Simulation summary

r2SCAN meta-GGA run on FeGeS (space group P21/c, monoclinic) finished: K0 = 141 GPa
r2SCAN meta-GGA run on Zr3Ru2Au (space group P4/mmm, tetragonal) finished: average Bader volume of Zr = 13.6 Å3, average Bader volume of Ru = 22.0 Å3, average Bader volume of Au = 24.5 Å3
r2SCAN meta-GGA run on Cs2Pu3O8(TeO3)2 (space group P-1, triclinic) finished: formation enthalpy = -2.2 eV atom⁻¹
HSE06 hybrid DFT run on Ca2NiPd3As4 (space group P-4m2, tetragonal) finished: calculated electronic band gap = 0.0 eV